Crystal & System & Method & Remark & Result \\
\hline
a free-standing (011) film of 8 cation layers cut from monoclinic (P21/c) Hf0.5Zr0.5O2 & Hf and Zr in alternate planes, with 1 HCl taken up on each face per 38 Å² cell & one-shot HSE06 on r2SCAN+rVV10 orbitals and geometries & this method missed its lab check; sensitive to the arrangement of H; the k-mesh can miss a band edge & ionization energy from the bulk VBM at the surface with the higher vacuum level 8.76 eV; ionization energy from the bulk VBM at the surface with the lower vacuum level 8.67 eV \\
free-standing (101) slab of tetragonal (P42/nmc) ZrO₂ with 5 cation layers & indexed with a = 3.6 Å, b = 3.6 Å, c = 5.2 Å, 4 × (O → NH) per 45 Å² on each surface & r2SCAN+rVV10 & not checked against measurements; sensitive to the arrangement of H; the k-mesh can miss a band edge & ionisation energy I measured to the upper of the slab's two vacuum levels 5.45 eV; IE (lower-E_vac face) 5.38 eV; electron affinity of the surface with the higher vacuum level 1.47 eV; electron affinity (E_vac − EC), lower-E_vac surface 1.40 eV \\
freestanding HfO₂ membrane with (111) faces and 5 cation layers, derived from the cubic Fm-3m polymorph & 2 F in place of one O, substitution density 2 per 44 Å² on each surface & one-shot HSE06 on r2SCAN+rVV10 orbitals and geometries & not checked against measurements; the film left that phase as it relaxed, and what it became depends on the search; the k-mesh can miss a band edge & ionization energy averaged over both surfaces 10.21 eV; electron affinity χ (two-surface average) 3.52 eV; calculated band gap Eg (counting any surface states) 6.69 eV \\